When tetragonal NpMnLiO6 (P4_2nm) is calculated with DFT-r2SCAN, the hole mass (in the ab plane) is 3.3 m_e and the hole mass (along c) is 2.7 m_e.

We ran DFT-r2SCAN on tetragonal In2La2Ba (P4/mbm) and found that its plasma frequency is 2.53 eV, its rms Fermi velocity is 2.67 ×10⁵ m/s, its resistivity times mean free path is 23.9 ×10⁻¹⁶ Ω m², its lowest plasma frequency is 1.75 eV, its highest plasma frequency is 3.62 eV and its resistivity times mean free path along best axis is 12.8 ×10⁻¹⁶ Ω m².

We ran DFT-r2SCAN on ScCo4Al3 (P4/mmm) and found that its mean Bader basin volume (Sc) is 9.2 Å³, its mean Bader basin volume (Co) is 17.6 Å³ and its mean Bader basin volume (Al) is 6.3 Å³.

We ran r²SCAN shifted to the HSE06 gap on BaCu2F8 (C2) and found that its refractive index at long wavelengths is 1.65, its electronic permittivity is 2.74, its refractive index at 589 nm is 1.71, its birefringence at long wavelengths is 0.172, its birefringence at 589 nm is 0.235 and its Abbe number is 13.

When trigonal Cu2CaSrSb2 (P-3m1) is calculated with DFT-r2SCAN, the field gradient Vzz (Sb) is -5.55 ×10²¹ V/m², the field gradient's asymmetry (Sb) is 0.00, the quadrupole coupling size (Sb) is 72.9 MHz and the highest NQR line (Sb) is 21.9 MHz.

We ran r²SCAN+rVV10 on RbTiSe2S (P-1) and found that its mean Bader basin volume (Rb) is 28.0 Å³, its mean Bader basin volume (Ti) is 10.1 Å³, its mean Bader basin volume (Se) is 34.1 Å³ and its mean Bader basin volume (S) is 31.1 Å³.

We ran DFT-HSE06 on monoclinic TiUBr6 (C2/m) and found that its calculated least direct gap is 1.25 eV.

When Ag2CuHgCl6 (P1) is calculated with r²SCAN+rVV10, the energy of formation is -0.73 eV per atom.

When Ba5Sb2O2 (P4/mmm) is calculated with r²SCAN+rVV10, the energy of formation is -2.00 eV per atom.

When Ta2GaC (R-3m) is calculated with DFT-r2SCAN, the states at the Fermi level is 0.45 per eV per atom.

We ran r²SCAN+U on orthorhombic CoCs3O4 (Pnma) and found that its site moments (Co) is 2.36 μB.

We ran DFT-r2SCAN on tetragonal GaVSc2C (P4/mmm) and found that its unscreened plasma energy of free electrons is 2.30 eV, its least unscreened plasma energy over polarisations is 2.16 eV, its lowest plasmon is 15.29 eV, its sunlight absorbed by an opaque piece is 51 %, its daylight through a 10 nm film is 23 % and its width of hyperbolic range is 0.00 eV.